compound, space group, case, method, remark, result
Co6Pd, P-3m1, biaxially strained by +1.5% in the (0001) plane, WC, -, density of states within about 0.4 eV of the Fermi level 0.956 states/eV per atom; spin polarisation near the Fermi level -56.23 %; largest spin moment on one atom 1.738 μB
Nb6SiC2N3, Amm2, uniaxial strain ε = +1.6% along [001], r2SCAN, -, "density of states within about 0.4 eV of the Fermi level 0.483 states/eV per atom; energy relative to the unstrained cell 2.310 meV/atom; uniaxial stress, positive in tension 3.934 GPa"
Cd5HgTe6, C2/m, -, r2SCAN, -, density of states within about 0.4 eV of the Fermi level 0.142 states/eV per atom
Ag5Pb2O6, P-31m, "[0001], [11-20] shear strain component = +6.75%", r2SCAN, -, density of states within about 0.4 eV of the Fermi level 0.097 states/eV per atom; energy relative to the unstrained cell 2.021 meV/atom; shear stress 0.635 GPa
Nb4C3Si, P6_3/mmc, -, rev-vdW-DF2, -, density of states within about 0.4 eV of the Fermi level 0.408 states/eV per atom
SnReS2Se2, P3m1, "-3% biaxial strain in the (0001) plane, other dimensions held", LDA, -, density of states within about 0.4 eV of the Fermi level 0.533 states/eV per atom
Ta3CN2, Amm2, -, MS2, -, density of states within about 0.4 eV of the Fermi level 0.221 states/eV per atom
CuGa4, Im-3m, -, PBE, -, density of states within about 0.4 eV of the Fermi level 0.392 states/eV per atom
InCu3O2, Pmma, -, PBEsol, -, density of states within about 0.4 eV of the Fermi level 0.170 states/eV per atom
WFe2Al, I4/mmm, -, LDA (VWN), -, density of states within about 0.4 eV of the Fermi level 0.668 states/eV per atom; largest spin moment on one atom 0.876 μB
Mo2CrN3, Cmc2_1, biaxially strained by +2.4% in the (001) plane, PBEsol, -, "density of states within about 0.4 eV of the Fermi level 0.647 states/eV per atom; energy relative to the unstrained cell 19.39 meV/atom; mean in-plane stress, positive in tension 13.40 GPa"
CoCd2, Fddd, -, PBEsol, -, density of states within about 0.4 eV of the Fermi level 0.690 states/eV per atom; spin polarisation near the Fermi level -43.08 %; largest spin moment on one atom 1.173 μB
HfZrC2, Imma, -, PBE, -, density of states within about 0.4 eV of the Fermi level 0.152 states/eV per atom
Co8Ge5Si3, R3, at 9 GPa, PBE, -, density of states within about 0.4 eV of the Fermi level 0.416 states/eV per atom
Cr4OTe3Cl4, Pmm2, -, r2SCAN, -, density of states within about 0.4 eV of the Fermi level 0.324 states/eV per atom; spin polarisation near the Fermi level 73.55 %; largest spin moment on one atom 3.555 μB
Pt2S2SeTe, P3m1, -, r2SCAN+rVV10, doubtful, density of states within about 0.4 eV of the Fermi level 0.549 states/eV per atom